Calculated properties

- Li2Mg (Cmcm): MEAM (force field) volume 20.7 Å³ per atom
- ordered Li0.5Na0.5AgO (C2/c): MACE-MPA-0 (machine-learned potential) bulk modulus 52 GPa